With r2SCAN, we obtain for Ti2FeCo (Fm-3m) an imaginary part of the interband dielectric function at 0.5 eV of 25, an imaginary part of the interband dielectric function at 0.75 eV of 13, an imaginary part of the interband dielectric function at 1 eV of 16, an imaginary part of the interband dielectric function at 1.25 eV of 18, an imaginary part of the interband dielectric function at 1.5 eV of 22 and an imaginary part of the interband dielectric function at 2 eV of 28.